DFT results

r2SCAN+U run on Ti2Li3O5 in Immm finished: calculated energy band gap = 0.00 eV
r2SCAN meta-GGA run on Be17Ti2 in R-3m finished: calculated energy band gap = 0.00 eV